Computed values

Zr₂CuSi₂ (C2/m) by DFT (r2SCAN) → ρ 6.14 g/cm³, ΔE vs. competing phases 7 meV per atom, cohesive energy (E_coh) 5.73 eV/atom, density of states at the Fermi level 0.42 per eV per atom
NiRuGa₂ (P4/mmm) by DFT (r2SCAN) → ρ 9.73 g/cm³, ΔE vs. competing phases 11 meV per atom, cohesive energy (E_coh) 4.54 eV/atom, density of states at the Fermi level 0.34 per eV per atom
Zr₃ZnGa₃ (C2/m) by DFT (r2SCAN) → ρ 7.10 g/cm³, ΔE vs. competing phases 12 meV per atom, cohesive energy (E_coh) 4.51 eV/atom, density of states at the Fermi level 0.44 per eV per atom
Cd₄TeSe₃ (Pmm2) by r2SCAN+rVV10 → ρ 5.66 g/cm³, ΔE vs. competing phases 8 meV per atom, cohesive energy (E_coh) 2.66 eV/atom
VSe₂I₂ (C2/m) by r2SCAN+D4 → ρ 5.12 g/cm³, ΔE vs. competing phases 49 meV per atom
Co2Ni14Si16C (P1), no spin by DFT (r2SCAN) → ρ 6.00 g/cm³, cohesive energy (E_coh) 5.12 eV/atom, density of states at the Fermi level 0.269 per eV per atom
Hg₈Se₇S (F4̄3m) by DFT (r2SCAN) → ρ 7.81 g/cm³, ΔE vs. competing phases 11 meV per atom, cohesive energy (E_coh) 1.77 eV/atom, density of states at the Fermi level 0.01 per eV per atom
Zr₅AgSb₃ (P6₃/mcm) by DFT (r2SCAN) → ρ 7.99 g/cm³, ΔE vs. competing phases -13 meV per atom, cohesive energy (E_coh) 5.04 eV/atom, density of states at the Fermi level 0.49 per eV per atom